Simulation summary

Formula	Symmetry	Case	Theory	Remark	Result
clean Si$_{0.5}$Ge$_{0.5}$(001) (2 × 1)	-	band of the Si-Si stretch of SiH3 bonded to Si (mixed with the motion of the slab's own bonds; one mode per cell) at the reacting site after the step Si2H6(g) → Si2H5* + H* (at the two atoms of one dimer (bare Si and bare Si)), simulation cell of 2.5 nm²	rev-vdW-DF2	the product may have lower forms	mean bond distance of the stretching bonds 2.347 Å
NH$_2$NH on Ir(211) at an initial Cp coverage of 1.6 nm⁻²	-	A = 1.82 nm²	rev-vdW-DF2	this method missed its lab check on clean surfaces	E$_{form}$ using NH$_3$ gas and H$_2$ gas as references 0.32 eV
Ni_Mo defect 4.6 Å beneath the Si-terminated hexagonal MoSi$_2$(10$\bar{1}$1) surface	-	-	rev-vdW-DF2	-	signed vertical distance of Ni above the clean slab's top atoms -4.75 Å; off-center displacement of Ni 0.23 Å; distance from the nickel atom to its nearest silicon neighbor 2.45 Å; q$_{Bader}$(Ni) -0.18 e; maximum host-atom displacement 0.14 Å
Ru$_2$Al$_3$	I4/mmm, #139	C trapped at a vacancy of Ru	RPBE on rescaled r2SCAN geometries	not checked against measurements	common logarithm of the vacancy content per matrix atom that puts half of the C in C–vacancy complexes at 100 °C -6.4; common logarithm of the vacancy content per matrix atom that puts half of the C in C–vacancy complexes at 400 °C -3.8; common logarithm of the vacancy content per matrix atom that puts half of the C in C–vacancy complexes at 800 °C -2.6
polar orthorhombic HfO$_2$ (No. 29) with 3.12% of the anions replaced by N and 1.56% of the O sites vacant to balance charge	-	(001) film, 0% biaxial strain, Hf$_{32}$O$_{61}$N$_2$ supercell, uniform switching with polar and spacer layers exchanging roles	r2SCAN	not checked against measurements	polarisation switching barrier 75.9 meV per formula unit; energy offset of the reversed-polarization state from the starting state, without dopant migration 31.7 meV per formula unit; ferroelectric polarization P$_s$ along c, half of the total reversal 2P_s 50.1 μC/cm2
oxidation of the Si-H bond of Si(OSiH$_3$)(SiH$_3$)$_2$-H by H$_2$O$_2$ in aqueous HF-containing solution, Si(OSiH$_3$)(SiH$_3$)$_2$-H modelling native SiOx on Si	-	3 extra explicit H2O, preassociated etchant at 1 mol/L, multistep oxidation	ωB97M-V/SMD//B3LYP-D4	this method missed its lab check	Gibbs free energy barrier at 25 °C (largest rise from the reactants or any preceding minimum) 115.1 kJ/mol; log10 k (Eyring, per bond, k in s⁻¹, 25 °C, 1 M preassociated etchant) -7.4
Ta$_4$N$_5$	I4/m, #87	diffusion of interstitial fluorine, kick-out path with F replacing lattice N, fastest axis [001], HF and H$_2$ partial pressures of 1 bar each, dilute limit, compound formation neglected	r2SCAN + harmonic transition-state theory	not checked against measurements; one hop wasn't confirmed by a DFT saddle, so a barrier may be higher	log₁₀[Φ/(atoms m⁻¹ s⁻¹)] at 100 °C -58.6; log₁₀[Φ/(atoms m⁻¹ s⁻¹)] at 400 °C -24.5; log₁₀[Φ/(atoms m⁻¹ s⁻¹)] at 800 °C -8.6
otherwise clean (110)-oriented InP surface	-	reaction SiH3* → SiH2* + H* (decomposition of an adsorbed fragment; the group's H moves to a surface P atom that is three or more bonds from its site, and its Si atom bonds to a surface In atom that is two bonds from its site) at two bonded surface atoms (In-SiH3 and P-H), surface supercell of 1.47 nm²	r2SCAN+rVV10	this method missed its lab check on barriers	activation barrier 1.42 eV; reverse activation energy 0.80 eV
Al$_3$Ti (titanium trialuminide)	I4/mmm, #139	free-standing 1.83 nm thick (101) film, D0_22, 21-layer slab, both surfaces Al-terminated, cleavage plane 0.87 Å above the next Al plane	PBEsol on rescaled r2SCAN geometries	this method missed its lab check on elements' work functions	electron work function 4.05 eV
O vacancy with added NH near the interface of SiO2 on the polar faces of 4H-SiC	-	0.7 Å inside the amorphous SiO$_2$ layer from interface 2, which it forms with the C face ((000$\bar{1}$)) of 4H-SiC	r2SCAN	one site in one model; this method missed its lab check	nitrogen-hydrogen bond length, charge state 0 1.008 Å; harmonic N–H stretching wavenumber in charge state 0 3561 1/cm; fundamental N-H stretch frequency (anharmonic), charge state 0 3404 1/cm; harmonic ω(N-D) at charge state 0 2602 1/cm; anharmonically corrected N-D stretch wavenumber for charge state 0 2518 1/cm
bare amorphous Al2O3	-	one impact of a neutral 25 eV Ar atom, incident along the normal, aimed at a point 0.1 Å from the middle of the widest gap between the top atoms, on a line that passes 0.60 Å from O 1.6 Å below the top and 1.78 Å from Al 1.7 Å below the top, slab at 0 K, depths below the host's highest atom, negative above it	r2SCAN molecular dynamics	the total energy wasn't well conserved; one trajectory, not a mean; a learned potential made the glass	E$_{kin}$,slab(t = 45.1 fs) 8.48 eV; E$_{kin}$,slab(t = 86.9 fs) 9.97 eV; E$_{kin}$,slab(t = 137.7 fs) 8.29 eV; E$_{kin}$,slab(t = 173.8 fs) 9.47 eV; E$_{kin}$,slab(t = 189.9 fs) 9.57 eV; E$_{kin}$,slab(t = 221.6 fs) 8.32 eV
reaction HCl* + O* → OH* + Cl* on Al/Cu-terminated η2-CuAl(001) (axes b < c < a)	-	-	RPBE//rev-vdW-DF2	-	activation barrier from reactants adsorbed at infinite separation 0.06 eV
the reaction Ta(NH2)I3* → Ta(NH)I3* + H* on N-terminated ε-TaN(10-11)	-	-	harmonic transition-state theory on RPBE//rev-vdW-DF2	a pose with a barely broken bond is lower; the barrier may be far too high, as the path may not begin at the reactant's lowest pose; no saddle was found on the path; further bonds break past the saddle	log10(k$_{rev}$/s⁻¹) at 300 °C, per site at unit coverages 3.6
Na at the coincidence interface of Cu(111) with bcc Ta(110)	-	one solute atom per 0.78 nm², matched at 14:10 surface cells, rotated by 10.2°, Ta strained by 3.1% and -2.7%	RPBE	the same calculation in r2SCAN missed its lab check; an idealized interface, with no sites tried inside the Ta; the conductor would break within itself first	Rice-Wang ΔW$_{sep}$ per solute, solute retained on the cleaved Ta surface (< 0 embrittling) -1.95 eV
SiF$_4$ on aminated m-HfO$_2$(001) (3.8 bridging NH$_2$ and 3.8 bridging OH per nm²)	-	undissociated, 0.95 molecules/nm²	HSE06-D3//r2SCAN+rVV10	not checked against measurements; the surface is metastable, as it has a lower form	adsorption energy, defined as E(adsorbate/surface) − E(surface) − E(free adsorbate) -1.28 eV
ML WS$_2$	-	one impact of a neutral 25 eV Ar atom, normal incidence (polar angle 0°), impact parameter 0.1 Å to the highest W atom and 1.77 Å and 1.80 Å to two top-layer S atoms, slab temperature 0 K, depths below the host's topmost atom, negative above	r2SCAN molecular dynamics	one trajectory, not a mean	depth coordinate of the projectile at time 48.3 fs -0.38 Å; depth coordinate of the projectile at time 63.7 fs -1.04 Å; depth coordinate of the projectile at time 76.7 fs -1.70 Å; depth coordinate of the projectile at time 88.8 fs -2.35 Å; depth coordinate of the projectile at time 100.4 fs -3.00 Å; depth coordinate of the projectile at time 111.8 fs -3.65 Å
reaction 5 Ti(CH3)2Cp2(g) + 13 SiH3N(CH3)2(g) → Ti5Si3(s) + 10 cyclo[CH(SiH3)CHCHCHCH](g) + 13 CH3NCH2(g) + 5 C2H4(g) + 16 H2(g)	-	-	CCSD(T) with measured sublimation enthalpies and rev-vdW-DF2's formation energy of the solid	-	reaction enthalpy at 298 K 25.03 eV
reaction [TaO(OH)$_4$(H$_2$O)]⁻(aq) + C$_2$H$_4$O$_3$(aq) ⇌ [Ta(C$_2$H$_2$O$_3$)(OH)$_4$]⁻(aq) + 2 H$_2$O	-	ligand, in any protonation state: glycolate	PBE0-D3(BJ)/SMD//B3LYP-D4 with 12 explicit outer waters	not checked against measurements, and ωB97M-V/SMD's mean absolute error on binding constants is 2.5 log units	log K value for the reaction at 25 °C 11.1
clean Cu(100) surface	-	N atom (in H8NSi3; bonded to 3 Si, and to Cu of the surface) of reacted trisilylamine (split into H8NSi3 (on Cu) and H (on Cu)), surface concentration Γ = 0.99 nm⁻²	PBEsol ΔSCF on r2SCAN+rVV10 geometries	its lab check passed, but had no case like this; other products may be lower	N 1s core-level binding energy relative to E$_F$ (calibrated against one experimental peak) 397.98 eV
homogeneous gas reaction in which Al(C$_2$H$_5$)(CH$_3$)Cl and Zn(C$_2$H$_5$)$_2$ swap ligands to yield Al(C$_2$H$_5$)$_2$Cl and Zn(C$_2$H$_5$)(CH$_3$)	-	-	ωB97X-D3(BJ)	-	entropy of the singlet transition state relative to the separated reactants at 298 K and 1 bar -199.3 J/(mol K); ΔZPE‡ (singlet, relative to separated reactants) 3.6 kJ/mol
HfSiO4	I41/amd	F on O's site next to a vacancy of O, charge +3, atom: O with 2 Si at 1.70 to 1.72 Å and 2 Hf at 2.35 to 2.52 Å, 1.7 Å from the defect	HSE06 ΔSCF on r2SCAN geometries	such values missed their lab check	O 1s core-electron binding energy shift (ΔCEBE) relative to the pristine lattice 3.00 eV
Cu3Pd	Pm-3m	cleavage on the (111) plane, L12 structure, cut between atomic planes 2.12 Å apart, with Cu and Pd outermost on both sides	r2SCAN	-	unrelaxed E$_{sep}$ (opening δ = 0.15 Å) 0.109 J m-2; unrelaxed E$_{sep}$ (opening δ = 0.3 Å) 0.367 J m-2; unrelaxed E$_{sep}$ (opening δ = 0.45 Å) 0.685 J m-2; unrelaxed E$_{sep}$ (opening δ = 0.6 Å) 1.010 J m-2; unrelaxed E$_{sep}$ (opening δ = 0.8 Å) 1.413 J m-2; unrelaxed E$_{sep}$ (opening δ = 1.05 Å) 1.835 J m-2
a-In–Ga–Zn–O with cation ratio In:Ga:Zn = 3:1:1	-	Zn atom (bonded to 4 O; 3.61 Å from the defect) (the lower in coupling of 2 such) at an O vacancy holding two H (charge +2; as one H on metal and a hydroxyl; the missing O was bonded to 3 In and 1 Zn; nearest metals In at 2.1 Å, In at 2.2 Å, Zn at 2.7 Å, In at 2.7 Å and Zn at 2.9 Å)	LAK on r2SCAN geometries	such values missed their lab check; a learned potential made the glass	⁶⁷Zn quadrupolar coupling constant C_Q -32.5 MHz
the aqueous reaction S(O)2(OH)(OOH) + GeH(GeH3)3 → H2SO4 + Ge(OH)(GeH3)3	-	undissociated molecules at 1 mol/L in pure water, no explicit solvent	DLPNO-CCSD(T)/CBS//B3LYP-D4 plus ωB97M-V/SMD solvation	checked against only a few measurements	reaction Gibbs energy Δ$_r$G at 25 °C -377.6 kJ/mol
single adatom of Ti at a step of type A (square microfacet) on Ag(111)	-	-	PBEsol	the same calculation in r2SCAN+rVV10 missed its lab check on barriers; the adatom is metastable, as it's lower once it enters or rearranges the surface	upper-terrace diffusion barrier (hopping) 0.009 eV; step-edge diffusion barrier (hopping along the step's foot) 0.339 eV; activation energy for hopping down over the step edge, starting at the upper edge 0.774 eV; ES barrier for descent by hopping, E$_{saddle}$(step) − E$_{saddle}$(terrace) 0.765 eV; energy barrier for an adatom at the upper step edge to descend by exchange with a step-edge atom 0.187 eV; Schwoebel barrier for exchange at the step edge (descent saddle less terrace saddle) 0.178 eV
VN (vanadium mononitride)	P$\bar{6}$m2, #187	silicon replacing vanadium, chemical-potential range limited by precipitation of the pure elements or by vacancies forming spontaneously, without other compounds as competing phases	PBEsol on r2SCAN geometries	not checked against measurements	defect formation energy of dissolved Si, V-rich chemical potentials, bulk Si reference 3.55 eV; defect formation energy of dissolved Si, N-rich chemical potentials, bulk Si reference 0.80 eV
encounter complex Ta(N(CH$_3$)$_2$)5·H preceding the gas-phase abstraction that forms Ta(CH$_3$NCH$_2$)(N(CH$_3$)$_2$)4 + H$_2$	-	multiplicity: doublet	ωB97X-D3(BJ)	-	S$_{rel}$ (298 K, 1 bar, separated reactants as zero) -89.4 J/(mol K); Ta···H separation in the additional bonding contact between the reactants 1.82 Å; Ta–H Mayer BO (additional inter-reactant bond) 0.90; net Hirshfeld charge on the first reactant moiety 0.12 e; total spin population on the atoms of the first reactant 0.92
amorphous Ga-Zn oxide (Ga:Zn = 1:1)	-	Ga atom (bonded to 5 O at 1.83 to 2.33 Å), defect-free, quenched sample 8	r2SCAN	such values missed their lab check; a learned potential made the glass	⁷¹Ga C_Q 20.7 MHz; quadrupolar asymmetry parameter η$_Q$ 0.83
InGaZnO$_4$ quenched into the amorphous state at 3 K ps⁻¹	-	Ga atom (neighbours O at 1.81, 1.84, 1.86 and 1.88 Å; nearest metal Zn at 2.95 Å), sample 6, generated by quenching, no defect introduced	HSE06 ΔSCF on r2SCAN geometries	not checked against measurements; a learned potential made the glass	core-electron binding energy shift ΔCEBE of Ga 2p from the Ga mean in the defect-free film 0.07 eV
ZrSi$_2$ (zirconium disilicide)	Cmcm, #63	manganese replacing silicon, lowest-energy inequivalent site, rich limits bounded by the elemental phases or spontaneous vacancy formation, competing compounds not considered	RPBE on r2SCAN geometries	not checked against measurements	defect formation energy of dissolved Mn, Zr-rich chemical potentials, bulk Mn reference 0.00 eV; defect formation energy of dissolved Mn, Si-rich chemical potentials, bulk Mn reference 0.83 eV
isolated Zn adatom on single-layer hexagonal BN	-	-	rev-vdW-DF2	the same calculation in r2SCAN+rVV10 missed its lab check on barriers; a barrier under about 0.01 eV isn't resolved	surface migration energy by the hopping mechanism, easiest direction 0.002 eV
ordered Hf$_{0.5}$Zr$_{0.5}$O$_2$	Pc, #7	silicon replacing hafnium, total spin moment of 0 μB in the 0 charge state and 1 μB in the -1 charge state, with a metastable structure in the 0 charge state	r2SCAN	this method missed its lab check	acceptor level (0/1-) above E$_v$ 4.02 eV; acceptor level (0/1-) below E$_c$ 0.44 eV